First-principles data

crystal & space group & system & functional & result \\
\hline
Ga4Al3SbAs6 & R3m & +0.75% shear strain between [11-20] and [0001] & PBEsol & total energy per atom referenced to zero strain 0.138 meV per atom; tangential stress 0.253 GPa \\
Y2Pd3ZnSi4 & P-4m2 & - & r2SCAN & K_0 133 GPa \\